Simulation summary

crystal & symmetry & functional & result \\
\hline
BaMgPd$_{2}$Zn$_{2}$ & P$\bar{3}$m1 & DFT (r2SCAN) & V$_{zz}$(Ba) -11.2 ×10²¹ V/m²; Ba quadrupolar asymmetry parameter η$_{Q}$ 0.00; unsigned quadrupole coupling constant (QCC) of Ba 63.7 MHz; highest ν$_{NQR}$(Ba) 31.8 MHz; V$_{zz}$(Mg) 0.96 ×10²¹ V/m²; Mg quadrupolar asymmetry parameter η$_{Q}$ 0.00 \\
BiS$_{2}$ & C2/m & r2SCAN+rVV10 shifted to the HSE06 gap & calculated absorption onset relative to the band gap 0.23 eV; photon energy at which the direct absorption coefficient reaches 10 μm⁻¹ 2.18 eV; α$_{dir}$(589 nm) 7.1 per μm; η$_{max}$ of an ideal 0.5 μm thick solar cell (direct transitions only) 20.8 % \\
TbRu2P2 & No. 139 & DFT (r2SCAN) & average QTAIM charge of Tb 1.65 e; average QTAIM charge of Ru -0.31 e; average QTAIM charge of P -0.52 e \\
MnRu$_{3}$ & P6$_{3}$/mmc & DFT (r2SCAN) & enthalpy of formation -0.03 eV per atom \\
MnPdAs$_{6}$ & C2/m & hybrid DFT (HSE06) & calculated E$_{gap}$ 0.00 eV \\
Sr$_{2}$RhAs & P2$_{1}$/m & r2SCAN+rVV10 & interband imaginary permittivity ε″ at 0.5 eV 11; interband imaginary permittivity ε″ at 0.75 eV 8.5; interband imaginary permittivity ε″ at 1 eV 5.8; interband imaginary permittivity ε″ at 1.25 eV 9.2; interband imaginary permittivity ε″ at 1.5 eV 18; interband imaginary permittivity ε″ at 2 eV 12 \\
VWMo$_{2}$ & P4/mmm & DFT (r2SCAN) & V 3d electron count per atom (filled states) 3.8; centre of gravity of the occupied V 3d states with respect to the Fermi energy -1.79 eV; W 5d electron count per atom (filled states) 4.9; centre of gravity of the occupied W 5d states with respect to the Fermi energy -2.86 eV; Mo 4d electron count per atom (filled states) 5.3; centre of gravity of the occupied Mo 4d states with respect to the Fermi energy -2.57 eV \\
Ba$_{6}$PtCu & R$\bar{3}$ & DFT (r2SCAN) & calculated E$_{gap}$ 0.00 eV \\
MgTi$_{4}$N$_{5}$ & Immm & DFT (r2SCAN) & elastic stiffness C44 200 GPa; elastic stiffness C55 202 GPa; elastic stiffness C66 196 GPa \\
Fe$_{2}$VAl & Fm$\bar{3}$m & DFT (r2SCAN) & average QTAIM charge of Fe -1.51 e; average QTAIM charge of V 1.01 e; average QTAIM charge of Al 2.00 e \\
Fr2PdBr5 & P4/mmm & r2SCAN+rVV10 & average QTAIM charge of Fr 0.86 e; average QTAIM charge of Pd 0.64 e; average QTAIM charge of Br -0.47 e \\
Gd$_{2}$Pt & Pnma & DFT (r2SCAN) & saturation magnetization 2.30 T; Fermi-level spin polarization -15 % \\